Computed values

AgS2 [Pa-3], neutral antisite silver on the sulfur sublattice, 24-atom supercell / r²SCAN / average nearest-neighbor outward relaxation at the defect site 0.123 Å / largest displacement magnitude among host-lattice atoms 0.207 Å
GaRhFeZr(110) [F-43m], film 8.6 angstroms in thickness / r²SCAN / vacuum work function 4.2 eV
HgMgO2(001) [C2/c], film 8.0 angstroms in thickness / HSE / computed energy band gap 3.7 eV
InZr3C [Pm-3m] / HSE / VRH Poisson's ratio 0.244